formula	symmetry	system	theory	remark	result
TaNbS4	P-3m1, no. 164	under biaxial strain of -2% in the (0001) plane	DFT-LDA	-	electronic DOS in a window of about ±0.4 eV centered on the Fermi energy 0.657 states/eV per atom
K2PbCl4	C2/m, no. 12	under biaxial strain of +1.6% in the (001) plane	r²SCAN	-	mean atomic volume 32 Å³ per atom
GaB3N2P2	-	sheet, -2% uniaxial strain in its plane, at right angles to a shortest lattice vector	HSE	doubtful: the cell may not be fully relaxed	theoretical band gap 2.6 eV
GeC	P63/mmc	-3.6% uniaxial strain along [0001]	r2SCAN+rVV10	-	a-axis length 3.215 angstrom; ρ_calc 4.520 g/cm3; mean nearest-neighbour distance 1.856 angstrom; d_min(C–first shell) 1.856 angstrom; maximum first-shell C–neighbour separation r_max 1.856 angstrom; average lateral strain 0.012 %
Ge3Si5C8	P3m1, no. 156	-	HSE	-	electronic DOS in a window of about ±0.4 eV centered on the Fermi energy 0.165 states/eV per atom
CuHfF6	R-3, no. 148	-	PBEsol+DMFT	-	largest long-lived d-shell local moment in the paramagnetic state 0.960 μB; largest instantaneous d-shell moment m_inst 0.982 μB
CsRbK2Pt2Te4	C2, no. 5	under biaxial strain of +0.5% in the (010) plane	r²SCAN	-	energy difference ΔE with respect to the unstrained lattice 0.369 meV/atom; direction-averaged in-plane stress σip (positive for tension) 0.333 GPa
Ga6P2AsSb3	P3m1, no. 156	-	r²SCAN	-	mean atomic volume 25 Å³ per atom